Computed values

Compound	Symmetry	System	Theory	Remark	Result	lab value
ReO3-type tungsten trioxide	-	+1.6% equibiaxial strain in (110), other strain components zero	WC	-	calculated E_g (direct) 1.451 eV	unstrained WO3 (P21/c): smallest direct gap 3.5 eV (direct optical gap, photoelectrochemical)
WVO4	Cmmm	-1% uniaxial strain along [010]	PBE	-	electronic density of states near the Fermi level (within about 0.2 eV) 0.451 states/eV per atom; spin polarization around the Fermi energy 59.42 %; largest atomic spin magnetic moment 1.672 μ_B; total energy per atom referenced to zero strain 1.474 meV/atom; uniaxial normal stress (compression negative) -3.957 GPa	-
SnCl3	P-31m	-	LDA	-	volume 25.2 Å³ per atom	-
GaInSe3	R3c	-	LAK	doubtful: it includes the strain energy of another functional's geometry	enthalpy of formation -0.52 eV/atom	-
Zr4MoN5	R-3m	-	PBE	-	enthalpy of formation -1.62 eV/atom	-
Sn4CdS5	I4/mmm	-	PBEsol	-	ρ_calc 5.374 g cm⁻³; average nearest-neighbor distance 2.709 angstrom; a-axis lattice constant 4.038 angstrom; c-axis length 28.33 angstrom; average distance from the Cd site to its 6 nearest neighbors 2.780 angstrom	-
In3P2Sb	P3m1	-	AM05	-	wavenumber of the lowest-lying optical phonon at the Brillouin zone centre (negative if imaginary) 35.80 cm-1	-
SiZr2GeO8	Pmm2	-	HSE06@PBE	-	calculated E_g (direct) 3.215 eV	-